DFT results

Crystal, Space group, System, Functional, Remark, Result
BaHgSnS₄, Ama2, "neutral V_Hg center, 28-atom simulation cell, with respect to the elemental phases", r2SCAN+D3(BJ)-ATM, -, formation enthalpy 3.20 eV
PdV₂Te₆, C2/m, -, rVV10, without LO-TO splitting, ω_max(Γ) 264 cm-1
(110) MgInSnBi surface, P4mm, 9.7 Å thick, LDA, -, theoretical bandgap energy 0.00 eV
(010) TiIrGe surface, Pnma, 5.9 Å thick, r²SCAN, -, average nearest-neighbour interatomic distance 2.495 Å; geometric slab thickness excluding atomic radii 4.718 Å; minimum nearest-neighbour distance 2.476 Å
(112̄0) Sc₄C₂F surface, R3̄m, 6.6 Å thick, PBEsol, -, work function φ 3.04 eV
Hf4Rh3Zn, I4/mmm, "(100) surface, 11.6 Å film", r2SCAN+SOC, "doubtful: the cells may differ in a second way, such as a distortion that only some of them made, so their differences needn't come from the stated change", work function φ 4.16 eV
B2 ruthenium monoaluminide, Pm3̄m, "Co_Ru center, 1 of 16 replaced", r2SCAN+rVV10, -, N(E) within ~0.4 eV of EF 0.725 states/eV per atom
Ti₃NiGe₂Si₂, Pm, "vanadium incorporated on the Ti sublattice (6-fold site), 1 of 12 replaced", PET-MAD-S 1.6 (machine-learned potential), -, energy of substitution 0.59 eV
K₅AuI₄, I4/mmm, "neutral V_K center (next to 6 I), cell size N_atoms = 30", RS-DDH, -, theoretical energy gap between occupied and unoccupied states 0.000 eV
Al₄NP₃, Amm2, "neutral V_P center (site 1 of 2), cell size N_atoms = 32", HSE06, -, theoretical largest energy gap near the Fermi level 0.553 eV; theoretical energy gap between occupied and unoccupied states 0.000 eV
AuAlS2, P42/m, -, r2SCAN+SOC, doubtful: it includes the strain energy of another functional's geometry, enthalpy of formation -0.79 eV atom⁻¹
(110) RhCo₂Al₃ surface, P4/mmm, 4.1 Å thick, HSEsol, -, N(E) within ~0.2 eV of EF 0.338 states/eV per atom; spin polarization P close to the Fermi level -11.66 %; maximum site-projected spin moment 1.726 μ_B
BaRh₃Ge₂, P6/mmm, -, r²SCAN, -, lattice constant a 5.867 Å; c-axis lattice parameter 3.681 Å; density 8.948 g cm⁻³; average nearest-neighbour interatomic distance 2.649 Å; average distance from Ba to its 20 nearest neighbors 3.462 Å
Cu₄Co₂SiGeO₁₀, Cm, -, r²SCAN, -, volume per atom 11.5 Å3/atom
AuAgCuIn, P3m1, "(11-20) surface, 6.0 Å film", r²SCAN, -, work function φ 4.48 eV
iron sesquioxide, -, "(100) film, approximately 10 Å thick", r²SCAN, -, magnetization M 1.22 μB/atom
Nb3Mo3CoCu, R3, -, PBEsol, -, N(E) within ~0.4 eV of EF 1.092 states/eV per atom; spin polarization P close to the Fermi level 3.44 %; maximum site-projected spin moment 0.764 μ_B
1T-titanium(IV) sulfide, -, "Se_S center, 1 of 18 replaced", r2SCAN+D3(BJ), -, energy of substitution 0.44 eV
Au₄In₂Sb, R3̄m, -, r²SCAN, -, volume per atom 22.2 Å3/atom
BaLaSb, I4/mmm, "Bi_Sb center, 1 of 10 replaced", PBEsol, -, N(E) within ~0.4 eV of EF 1.133 states/eV per atom
Sr2HfTe4, Pbam, "(100) surface, 8.2 Å film", r²SCAN, -, ionization potential (IP) 4.75 eV
ScInMnSe₃, Cmcm, -, PBEsol, not the ground state, magnetization M 0.78 μB/atom
CsYHgSe3, Cmcm, "(110) surface, 12.2 Å film", HSE06, -, average nearest-neighbour interatomic distance 2.809 Å; geometric slab thickness excluding atomic radii 12.05 Å; minimum nearest-neighbour distance 2.465 Å
cesium tetrabromothallate, P2₁2₁2₁, "Se_Br center (site 1 of 4), Se doping level: 3.12%", BEEF-vdW, -, total spin moment per cell 1.001 μ_B; maximum site-projected spin moment 0.482 μ_B